DFT results

r2SCAN meta-GGA predicts that Rh_Pt^× in tetragonal yttrium rhodium platinum silicide YRhPtSi2 in I-4m2 (25-atom cell) has an avg. 1NN radial relaxation around the defect (+ outward, − inward) of -0.051 Å and a maximum displacement of a host atom from its unrelaxed position of 0.051 Å.
WC predicts that As_O (2-fold site) in trigonal barium chromium oxide Ba5Cr5O14 in P-3m1 (1 in 14) (remark: not the ground state) has a cell spin magnetic moment of 11 μB and a highest spin moment of any atom of 2.009 μB.
GGA-PBEsol predicts that cubic beryllium copper sulfide Be3CuS4 in P-43m has a speed of sound (longitudinal, polycrystalline) of 6.484 km/s, a shear sound speed (polycrystalline) of 2.858 km/s and a Debye temperature ΘD from the average sound velocity of 390.7 K.
GGA-PBEsol predicts that a neutral O vacancy (site 1 of 2) in TaO2F in Imma (32-atom cell, from the pure elements) (remark: doubtful: the cell isn't fully relaxed) has a ΔEf of 6.0 eV.
r²SCAN+SOC gives rhombohedral Sc4HfAl2 intermetallic in R-3m (remark: doubtful: it includes the strain energy of another functional's geometry) a heat of formation of -0.3 eV per atom.
AM05 predicts that MgTl2SiSe4 in I-42m has a heat of formation of -0.7 eV per atom.
r2SCAN meta-GGA gives Sb substituting for Te (site 2 of 3) in Zn4STe3 in R3m (1 in 12) a cell length a of 4.190 Å, a lattice constant c of 41.38 Å, an average nearest-neighbor distance at the 4-coordinate dopant site of 2.579 Å and a lattice volume change on a per-atom basis of -0.183 %.
GGA-PBEsol gives Zn6InGa8 in R-3 an electronic density of states near the Fermi level (within about 0.4 eV) of 0.339 states/eV per atom.